Computed values

[r2SCAN+rVV10] cubic GdLa3O [Pm-3m, no. 221]: CIELAB lightness = 84, color coordinate a* = 1, b* coordinate in CIELAB colour space = 1, chroma in the CIE L*a*b* colour space = 2
[r²SCAN] rhombohedral In2Pd3S2 [R-3m, no. 166]: CIELAB lightness = 71, color coordinate a* = -1, b* coordinate in CIELAB colour space = 5, chroma in the CIE L*a*b* colour space = 5
[r²SCAN] Ni8ZnP2 [P-1]: CIELAB lightness = 78, color coordinate a* = 2, b* coordinate in CIELAB colour space = 5, chroma in the CIE L*a*b* colour space = 5
[r²SCAN] tetragonal AlGa2Ni5 [I4/mmm, no. 139]: CIELAB lightness = 80, color coordinate a* = -1, b* coordinate in CIELAB colour space = 14, chroma in the CIE L*a*b* colour space = 14
[r²SCAN] cubic CuRhMgY [F-43m, no. 216]: CIELAB lightness = 77, color coordinate a* = 1, b* coordinate in CIELAB colour space = 6, chroma in the CIE L*a*b* colour space = 6
[r²SCAN] hexagonal Zn3IrRh2Zr3 [P-62m, no. 189]: CIELAB lightness = 76, color coordinate a* = -1, b* coordinate in CIELAB colour space = -5, chroma in the CIE L*a*b* colour space = 5
[r²SCAN] Zr4RuPd [Cmmm]: CIELAB lightness = 81, color coordinate a* = 0.00, b* coordinate in CIELAB colour space = 3, chroma in the CIE L*a*b* colour space = 3
[r²SCAN] tetragonal InAgMg2 [I4/mmm, no. 139]: CIELAB lightness = 92, color coordinate a* = -1, b* coordinate in CIELAB colour space = -1, chroma in the CIE L*a*b* colour space = 1
[r²SCAN] tetragonal Ru3W [I4/mmm, no. 139]: CIELAB lightness = 86, color coordinate a* = 0.00, b* coordinate in CIELAB colour space = 3, chroma in the CIE L*a*b* colour space = 3
[r²SCAN] tetragonal Rh5Ni2Cr [I4/mmm, no. 139]: CIELAB lightness = 89, color coordinate a* = 0.00, b* coordinate in CIELAB colour space = 3, chroma in the CIE L*a*b* colour space = 3
[r²SCAN] rhombohedral Ga2V5C3 [R-3m, no. 166]: CIELAB lightness = 75, color coordinate a* = 0.00, b* coordinate in CIELAB colour space = -1, chroma in the CIE L*a*b* colour space = 1
[r²SCAN] rhombohedral Au2SbTe [R3m, no. 160]: CIELAB lightness = 90, color coordinate a* = -1, b* coordinate in CIELAB colour space = 2, chroma in the CIE L*a*b* colour space = 3
[r²SCAN] tetragonal InMg4Sr2Ge3 [P-4m2, no. 115]: CIELAB lightness = 71, color coordinate a* = -1, b* coordinate in CIELAB colour space = -8, chroma in the CIE L*a*b* colour space = 8
[r²SCAN] tetragonal Al2MnW [P4mm, no. 99]: CIELAB lightness = 79, color coordinate a* = 0.00, b* coordinate in CIELAB colour space = -2, chroma in the CIE L*a*b* colour space = 2
[r²SCAN] rhombohedral Ru4V3Ge [R-3m, no. 166]: CIELAB lightness = 83, color coordinate a* = -1, b* coordinate in CIELAB colour space = 2, chroma in the CIE L*a*b* colour space = 2
[r²SCAN] SrYCu2 [P4/mmm]: CIELAB lightness = 69, color coordinate a* = 0.00, b* coordinate in CIELAB colour space = 3, chroma in the CIE L*a*b* colour space = 3
[r²SCAN] hexagonal YbCN3H3 [P63/m, no. 176]: CIELAB lightness = 38, color coordinate a* = 16, b* coordinate in CIELAB colour space = 3, chroma in the CIE L*a*b* colour space = 16
[r²SCAN] VWMo4 [Cmmm]: CIELAB lightness = 80, color coordinate a* = 0.00, b* coordinate in CIELAB colour space = 0.00, chroma in the CIE L*a*b* colour space = 1
[r²SCAN] orthorhombic Zn8Pt3Ba3 [Immm, no. 71]: CIELAB lightness = 78, color coordinate a* = 2, b* coordinate in CIELAB colour space = 10, chroma in the CIE L*a*b* colour space = 10
[r²SCAN] orthorhombic Sc3NSe [Cmcm, no. 63]: CIELAB lightness = 68, color coordinate a* = 3, b* coordinate in CIELAB colour space = 11, chroma in the CIE L*a*b* colour space = 11
[r²SCAN] hexagonal InGd2 [P63/mmc, no. 194]: CIELAB lightness = 73, color coordinate a* = 5, b* coordinate in CIELAB colour space = 1, chroma in the CIE L*a*b* colour space = 5
[r2SCAN+rVV10] tetragonal CoLaB [P4/nmm, no. 129]: CIELAB lightness = 76, color coordinate a* = -6, b* coordinate in CIELAB colour space = 8, chroma in the CIE L*a*b* colour space = 10
[r²SCAN] rhombohedral Sn4IrNi2 [R-3m, no. 166]: CIELAB lightness = 77, color coordinate a* = -1, b* coordinate in CIELAB colour space = -1, chroma in the CIE L*a*b* colour space = 1
[r²SCAN] orthorhombic Al5GaZn6 [Cmmm, no. 65]: CIELAB lightness = 91, color coordinate a* = -1, b* coordinate in CIELAB colour space = -6, chroma in the CIE L*a*b* colour space = 6
[r²SCAN] monoclinic CuPdSr3 [P21/m, no. 11]: CIELAB lightness = 76, color coordinate a* = 3, b* coordinate in CIELAB colour space = 8, chroma in the CIE L*a*b* colour space = 8
[r²SCAN] EuPtGe [P213]: CIELAB lightness = 75, color coordinate a* = 2, b* coordinate in CIELAB colour space = 0.00, chroma in the CIE L*a*b* colour space = 2
[r²SCAN] YbB2 [P6/mmm]: CIELAB lightness = 71, color coordinate a* = 1, b* coordinate in CIELAB colour space = 1, chroma in the CIE L*a*b* colour space = 1
[r²SCAN] hexagonal ZnSc4GeC2 [P-6m2, no. 187]: CIELAB lightness = 77, color coordinate a* = -1, b* coordinate in CIELAB colour space = 8, chroma in the CIE L*a*b* colour space = 8
[r²SCAN] orthorhombic Ag3PtBa2 [Fmmm, no. 69]: CIELAB lightness = 73, color coordinate a* = -1, b* coordinate in CIELAB colour space = 4, chroma in the CIE L*a*b* colour space = 4
[r²SCAN] orthorhombic Zn5Pt2La [Immm, no. 71]: CIELAB lightness = 86, color coordinate a* = -1, b* coordinate in CIELAB colour space = 7, chroma in the CIE L*a*b* colour space = 7
[r²SCAN] La2PdAl3 [R-3m]: CIELAB lightness = 83, color coordinate a* = 0.00, b* coordinate in CIELAB colour space = 1, chroma in the CIE L*a*b* colour space = 1
[r²SCAN] tetragonal ordered ScPd2Ga0.5Al0.5 [P4/mmm, no. 123]: CIELAB lightness = 69, color coordinate a* = 19, b* coordinate in CIELAB colour space = 8, chroma in the CIE L*a*b* colour space = 20